Relaxed structures from a DFT study of an N vacancy near the interface of SiO2 on GaN(1-100)

They can include metastable forms and reference structures, such as a clean host or a free molecule. Learned potentials proposed many of the starting structures, and made any amorphous part.

A periodic cell (Ga160H8N159O140Si70, charge -2, net moment 1 μB), relaxed in HSE06:
537
Lattice="12.7344 10.3688 0 -12.7344 10.3688 0 -0.7418 0.9081 25.2844" pbc="T T T"
N -1.842 4.709 0.418
N -1.846 15.073 0.41
Ga -1.832 2.734 0.597
Ga 1.386 8.044 0.62
N -1.885 9.893 0.639
N 10.85 9.893 0.649
N -11.273 10.045 0.601
N 1.462 10.035 0.607
Ga -1.833 13.098 0.592
N 4.571 15.207 0.628
Ga -1.803 18.305 0.649
Ga 1.393 18.422 0.604
Ga 1.402 2.803 0.698
N -5.024 4.612 0.695
N 1.394 4.754 0.68
N 4.574 4.84 0.65
Ga -1.807 7.939 0.657
Ga -5.004 8.021 0.691
Ga 7.733 8.022 0.701
Ga 1.401 13.16 0.689
N -5.024 14.989 0.703
N 1.393 15.114 0.666
Ga -8.186 8.061 0.804
Ga 4.546 8.056 0.812
N -8.114 10.017 0.828
N 4.619 10.012 0.827
Ga 4.589 13.248 0.803
Ga -8.142 13.253 0.816
N -5.041 9.991 0.902
N 7.695 9.991 0.902
Ga -5.006 13.073 0.941
Ga 7.727 13.066 0.935
Ga -0.217 0.243 1.502
Ga -3.401 5.366 1.545
Ga -0.254 5.428 1.482
Ga -0.218 10.607 1.501
Ga -3.398 15.735 1.548
Ga -0.254 15.793 1.468
N -0.227 2.193 1.573
Ga 2.964 5.483 1.612
N -3.403 7.315 1.615
N -0.193 7.38 1.593
N -0.228 12.557 1.57
Ga 2.964 15.849 1.594
N -3.393 17.684 1.621
N -0.185 17.747 1.579
Ga -6.568 5.427 1.652
Ga 6.169 5.431 1.667
N -6.58 7.37 1.68
N 2.916 7.425 1.678
N 6.157 7.374 1.688
Ga -3.391 10.585 1.719
Ga 2.985 10.649 1.698
Ga 9.344 10.584 1.724
Ga -9.749 10.656 1.695
N -3.334 12.53 1.72
N 9.398 12.528 1.716
N -9.754 12.605 1.686
N 2.979 12.601 1.681
N 2.917 17.792 1.666
Ga -6.589 10.641 1.838
Ga 6.144 10.637 1.838
N -6.62 12.579 1.834
N 6.109 12.576 1.827
N -0.234 4.787 3.35
N -0.234 15.153 3.34
Ga -0.228 2.824 3.418
N -3.394 4.775 3.409
N 2.969 4.811 3.441
Ga -0.209 8.005 3.431
N -0.212 9.972 3.373
Ga -0.228 13.189 3.415
N -3.39 15.145 3.414
N 2.967 15.175 3.426
Ga -0.205 18.374 3.421
N -0.209 20.338 3.369
Ga -3.371 2.822 3.515
Ga 2.965 2.856 3.51
Ga -9.796 8.024 3.499
Ga -6.584 8 3.52
Ga -3.397 7.972 3.456
Ga 2.939 8.023 3.512
Ga 6.155 8 3.531
Ga 9.347 7.971 3.466
N -3.39 9.932 3.515
N 9.346 9.928 3.518
N -9.77 9.98 3.494
N 2.964 9.981 3.5
Ga -3.367 13.192 3.52
Ga 2.963 13.218 3.504
N -6.582 15.173 3.496
N 6.146 15.168 3.484
N -6.59 9.949 3.603
N 6.144 9.95 3.606
Ga -6.586 13.224 3.611
Ga 6.143 13.219 3.605
Ga -1.796 5.418 4.347
Ga -1.792 15.784 4.345
Ga 1.348 15.791 4.336
N -1.782 2.177 4.393
N 1.354 2.203 4.369
Ga -4.973 5.421 4.386
Ga 1.348 5.427 4.354
Ga 4.545 5.444 4.413
N -8.2 7.383 4.414
N -4.982 7.366 4.409
N -1.796 7.368 4.362
N 1.352 7.379 4.407
N 4.541 7.389 4.424
N 7.762 7.367 4.419
Ga -11.383 10.617 4.37
Ga -1.779 10.591 4.379
Ga 1.349 10.611 4.378
Ga 10.959 10.59 4.377
N -1.778 12.549 4.403
N -4.961 12.558 4.444
N 1.352 12.569 4.371
N 7.768 12.554 4.436
Ga -4.969 15.791 4.398
Ga 4.542 15.806 4.398
N -1.78 17.734 4.377
N 1.353 17.742 4.4
Ga -8.197 10.618 4.457
Ga -4.97 10.598 4.452
Ga 4.536 10.611 4.466
Ga 7.766 10.594 4.455
N -8.196 12.571 4.451
N 4.533 12.568 4.451
Ga -1.804 2.828 6.224
Ga 1.361 2.831 6.218
N -4.986 4.781 6.217
N -1.809 4.781 6.186
N 1.36 4.785 6.191
N 4.559 4.797 6.236
Ga -1.805 8.003 6.209
N -11.365 9.962 6.199
N -1.798 9.961 6.211
N 1.363 9.964 6.21
N 10.947 9.953 6.208
Ga -1.8 13.191 6.237
Ga 1.36 13.188 6.218
N -1.801 15.148 6.189
N 1.362 15.146 6.179
N -4.976 15.155 6.23
N 4.553 15.154 6.226
Ga -1.781 18.369 6.229
Ga 1.37 18.377 6.242
Ga -8.194 8.013 6.261
Ga -4.992 8.009 6.252
Ga 1.364 8.002 6.257
Ga 4.544 8.009 6.28
Ga 7.753 8.006 6.267
N -8.19 9.962 6.262
N -4.986 9.961 6.266
N 4.544 9.963 6.274
N 7.756 9.958 6.27
Ga -8.183 13.216 6.274
Ga -4.974 13.202 6.275
Ga 4.546 13.198 6.274
Ga 7.758 13.196 6.266
N -0.229 2.176 7.114
Ga -3.388 5.417 7.144
N -3.392 7.371 7.138
N -0.239 7.365 7.135
N -0.22 12.549 7.144
N 2.946 12.545 7.14
N -9.781 12.555 7.122
Ga -0.218 15.778 7.139
Ga 2.947 15.785 7.131
Ga 6.156 15.789 7.147
Ga -0.206 20.966 7.143
Ga -0.219 5.414 7.165
Ga 2.943 5.426 7.166
N -6.598 7.372 7.16
N 2.956 7.378 7.191
N 6.15 7.379 7.178
Ga -9.787 10.607 7.156
Ga -6.592 10.61 7.163
Ga -3.383 10.602 7.155
Ga -0.215 10.59 7.156
Ga 2.943 10.582 7.181
Ga 6.148 10.598 7.17
Ga 9.363 10.599 7.151
N -6.575 12.567 7.162
N -3.384 12.56 7.178
N 6.157 12.558 7.155
N 9.347 12.554 7.162
Ga -6.577 15.796 7.166
Ga -3.38 15.784 7.154
N -3.368 17.736 7.15
N -0.199 17.729 7.18
N 2.95 17.737 7.185
Ga -0.233 2.824 8.948
N -3.41 4.782 8.972
N -0.246 4.764 8.98
N 2.977 4.781 8.97
Ga -6.607 8.015 9.005
Ga -3.392 8.013 8.977
Ga -0.229 7.974 8.992
Ga 6.137 8.01 9.036
N -9.763 9.946 8.968
N -0.223 9.943 8.973
N 2.957 9.931 8.999
N -6.598 9.965 8.977
N -3.403 9.972 8.979
N 6.153 9.963 8.986
N 9.359 9.963 8.974
Ga -9.778 13.206 8.957
Ga -6.579 13.224 9
Ga -3.4 13.2 9.026
Ga -0.222 13.178 8.979
Ga 2.954 13.175 8.97
Ga 6.157 13.199 8.991
Ga 9.335 13.203 9.006
N -3.377 15.15 8.989
N -0.217 15.14 8.975
N 2.952 15.14 8.955
N -6.558 15.173 8.997
N 6.156 15.154 8.979
Ga -3.359 18.378 8.988
Ga -0.174 18.365 9.035
Ga 2.961 18.38 9.044
N -0.204 20.303 8.958
Ga 2.93 7.961 9.087
N 1.357 2.104 9.758
N -1.814 2.187 9.903
Ga -4.98 5.405 9.928
Ga -1.818 5.407 9.935
Ga 4.546 5.455 9.914
N 1.299 7.298 9.9
N -4.994 7.362 9.859
N -1.829 7.365 9.924
N 7.779 7.365 9.877
Ga 1.372 10.512 9.949
Ga -11.349 10.56 9.902
Ga -8.19 10.608 9.906
Ga -5.012 10.632 9.875
Ga -1.798 10.594 9.896
Ga 4.55 10.563 9.924
Ga 7.747 10.62 9.871
Ga 10.96 10.606 9.88
N 1.364 12.501 9.85
N 4.562 12.534 9.858
N -8.169 12.561 9.866
N -1.806 12.56 9.927
N 7.736 12.578 9.938
Ga -4.962 15.779 9.94
Ga -1.798 15.764 9.943
Ga 1.373 15.801 9.894
Ga 4.549 15.792 9.872
N -1.767 17.718 9.931
N -8.192 7.377 9.979
N 4.564 7.412 10.033
N -5.003 12.588 9.957
Ga 1.365 5.29 10.135
N 1.407 17.748 10.056
Ga 1.35 3.042 11.465
Ga -4.991 8.047 11.646
Ga 1.382 13.19 11.629
Ga -1.798 2.871 11.735
N 4.597 4.861 11.716
Ga 7.84 8.043 11.67
N 1.392 9.791 11.745
N -11.32 9.925 11.726
N -8.214 9.975 11.72
N -5.04 9.996 11.674
N -1.81 9.956 11.704
N 4.583 9.98 11.749
N 7.765 9.988 11.669
N 10.993 9.953 11.688
Ga 4.545 13.174 11.668
Ga -8.215 13.299 11.655
N 4.547 15.143 11.667
N 1.369 15.163 11.691
Ga -1.717 18.378 11.745
N -4.991 4.782 11.783
N -1.936 4.797 11.769
Ga -8.171 8.041 11.843
Ga -1.829 8.005 11.755
Ga -5.04 13.226 11.828
Ga -1.787 13.192 11.77
Ga 7.714 13.211 11.802
N -1.807 15.147 11.79
N -4.914 15.162 11.794
Ga 1.347 7.74 11.854
Ga 4.675 8.057 11.966
Ga 1.441 18.383 11.988
N -9.849 12.663 12.424
N -0.159 2.174 12.535
N 2.946 12.531 12.508
Ga 2.941 5.867 12.562
N -6.51 7.339 12.61
Ga -3.418 10.587 12.58
Ga 9.374 10.6 12.554
N -3.406 12.521 12.632
N -0.16 12.465 12.596
N 9.341 12.523 12.61
Ga 2.978 15.745 12.64
Ga 6.119 15.746 12.642
N -3.321 17.804 12.645
Ga -0.163 20.948 12.645
Ga -0.247 5.395 12.668
N -3.462 7.434 12.658
N 6.388 7.363 12.706
Ga -0.181 10.461 12.668
Ga 2.95 10.49 12.732
Ga -6.627 10.585 12.671
Ga 6.18 10.557 12.683
Ga -9.789 10.7 12.684
N 6.105 12.521 12.728
Ga -0.191 15.716 12.723
Ga -6.556 15.801 12.658
Ga -3.438 5.449 12.809
N -6.678 12.551 12.752
Ga -3.361 15.82 12.802
N -0.38 7.371 12.901
N -0.185 17.675 12.875
N 3.102 17.71 13.096
N 3.574 7.498 13.427
H -3.359 12.79 13.614
H 9.382 12.793 13.592
O 2.466 4.62 13.791
Si -9.978 13.444 13.987
Si 2.891 13.176 14.139
O 2.869 14.764 14.128
Si -0.018 2.801 14.161
O -0.403 4.347 14.181
Si -6.38 7.984 14.249
O -6.674 9.55 14.179
O 6.265 9.584 14.219
O -3.599 9.791 14.179
O 9.342 9.811 14.162
H 2.888 10.281 14.241
H -9.802 10.394 14.179
Si 0.044 13.099 14.215
O -0.158 14.683 14.217
O -6.612 14.844 14.199
O 5.953 14.793 14.181
Si -3.363 18.589 14.239
O -0.111 19.98 14.209
Si 6.562 8.015 14.35
Si -3.541 8.197 14.261
O -0.291 9.646 14.296
Si 5.753 13.219 14.325
Si -7.034 13.319 14.328
Si -0.631 8.094 14.501
Si -0.472 18.451 14.471
O -3.437 5.057 14.601
O -3.219 15.424 14.583
O 1.465 2.435 14.725
O -8.594 13.11 14.726
O 1.503 12.629 14.774
O 4.278 12.704 14.81
O -4.934 7.639 14.905
O 8.035 7.672 14.945
Si 3.625 17.819 14.866
O -1.997 18.133 14.934
O -1.057 1.882 15.003
O -7.528 7.089 14.952
O -2.171 7.779 14.982
O -1.109 12.332 15.043
Si 3.981 7.51 15.073
O 5.568 7.179 15.289
O 6.68 12.575 15.447
O -6.317 12.541 15.53
O 0.163 7.389 15.722
O -9.101 8.886 15.664
O 0.279 17.767 15.724
O 2.881 16.761 15.835
O 3.876 8.957 15.855
O 3.164 6.419 15.966
Si -3.386 15.092 16.141
Si -3.433 4.698 16.16
O -4.833 14.453 16.407
Si -1.405 2.264 16.523
O -2.449 3.458 16.472
Si -1.371 12.703 16.583
O -2.323 13.974 16.631
O 7.853 14.54 16.65
Si -5.53 13.085 16.819
Si 7.231 13.084 16.868
O -4.549 11.852 17.103
O 8.204 11.861 17.196
O -0.065 2.753 17.269
O -3.043 5.821 17.256
Si 0.167 7.568 17.335
Si -8.859 9.134 17.261
O 10.742 11.362 17.333
O 0.039 13.075 17.262
O -3.24 16.247 17.265
Si 0.114 17.918 17.341
Si 3.978 9.198 17.439
O -1.997 11.441 17.369
Si 2.796 16.746 17.459
Si 2.909 6.439 17.561
O 0.491 9.137 17.575
O -9.958 10.264 17.633
O 0.375 19.49 17.609
O 2.861 10.327 17.785
O 1.326 6.571 17.875
O 1.255 16.922 17.919
O -9.108 7.681 17.951
O -7.467 9.611 17.968
O 3.661 7.757 18.132
Si -3.412 11.47 18.145
O 6.218 13.245 18.101
O -6.377 13.415 18.143
O -1.256 17.575 18.101
O -1.173 7.264 18.178
O 5.353 9.662 18.168
Si 9.374 11.475 18.188
O 3.413 15.429 18.16
O 3.513 5.14 18.306
Si -11.309 9.971 18.47
Si 1.468 9.98 18.526
Si -2.552 6.541 18.603
Si -2.646 16.918 18.597
Si 0.437 2.511 18.776
O -3.714 10.044 18.759
Si 0.417 12.855 18.811
O 9.025 10.1 18.885
O 1.707 3.423 19
O -11.946 11.329 19.009
O -3.734 7.533 19.082
O 0.776 11.313 19.076
O -3.763 17.95 19.132
O 1.634 13.802 19.152
O -3.355 12.611 19.296
O 9.523 12.667 19.275
Si 3.123 4.005 19.388
Si 3.082 14.393 19.369
O -8.544 13.175 19.454
O 4.135 13.19 19.493
Si -7.09 9.843 19.553
Si -6.958 12.932 19.556
Si 5.717 12.92 19.587
O -0.813 13.307 19.735
O 1.848 19.394 19.686
O -0.69 2.957 19.83
Si -4.163 8.906 19.787
O 1.831 9.021 19.751
Si 5.655 9.854 19.761
O -6.647 11.376 19.784
O -2.269 5.639 19.946
Si 8.585 8.939 19.889
O -2.338 15.999 19.923
O -5.783 8.962 19.983
O 6.011 11.405 20.021
O 6.985 9.009 20.182
Si -2.083 2.429 20.426
Si -2.174 12.772 20.393
O -8.399 9.591 20.495
O 4.331 9.502 20.65
O 6.425 13.821 20.737
Si -9.794 8.815 20.833
O -6.317 13.736 20.815
O 3.082 15.108 20.808
O 3.043 4.61 20.88
Si 2.908 8.739 20.897
O -1.869 11.298 20.946
O 3.346 17.649 20.941
O 3.257 7.182 20.961
O 10.896 11.312 20.976
O -4.555 5.366 21.156
O 5.415 5.745 21.24
O -3.314 9.11 21.171
O 9.476 9.099 21.245
O -4.608 15.717 21.15
O 5.475 16.194 21.227
Si -2.954 5.109 21.321
Si -3.005 15.465 21.306
O -2.681 13.881 21.446
O -2.628 3.528 21.471
Si 6.708 15.185 21.54
Si 3.879 16.281 21.533
Si 3.821 5.829 21.566
Si -6.061 15.14 21.566
O -0.69 9.002 21.777
Si -2.036 9.925 21.773
O -0.637 19.393 21.773
Si -1.987 20.308 21.808
O -10.638 9.208 22.142
O 2.048 9.118 22.201
O -2.384 5.777 22.717
O -2.422 16.132 22.7
Si 0.559 9.284 22.809
Si 0.616 19.696 22.788
O -12.408 10.907 23.114
O 0.307 10.872 23.131
O 3.484 16.171 23.109
O 3.459 5.762 23.152
O -6.019 15.06 23.187
O 6.721 15.062 23.162
O -2.229 10.431 23.289
O 10.546 10.437 23.325
O -4.53 11.048 23.828
O 8.216 11.045 23.832
O 2.626 11.265 23.849
O -7.311 11.084 23.89
O 5.426 11.076 23.892
O -10.105 11.285 23.856
O -4.463 6.617 23.955
O -4.472 17.001 23.961
Si -2.858 6.473 24.111
O -7.104 6.818 24.128
O 5.616 6.817 24.129
Si -2.867 16.837 24.101
O 0.578 18.829 24.144
O 0.51 8.428 24.172
Si -5.831 5.861 24.255
Si -2.996 11.405 24.283
Si 9.747 11.409 24.295
Si -11.637 11.68 24.272
Si 1.094 11.656 24.271
Si -5.838 16.241 24.265
O -2.649 2.603 24.37
O 0.787 2.871 24.375
Si 4.03 6.614 24.388
O -2.302 7.932 24.376
O -2.649 12.967 24.363
O 0.784 13.218 24.37
Si 4.041 16.994 24.372
O -2.286 18.288 24.37
O -9.249 8.104 24.521
O 3.468 8.092 24.534
H -5.716 8.743 24.459
H 7.02 8.739 24.469
Si -5.878 11.544 24.549
Si 6.86 11.54 24.546
Si -8.703 11.684 24.511
Si 4.028 11.672 24.505
O 4.072 13.264 24.546
O -8.652 13.275 24.556
O -5.784 13.114 24.664
O 6.946 13.112 24.655
H 0.685 6 25
H 0.684 16.356 24.986
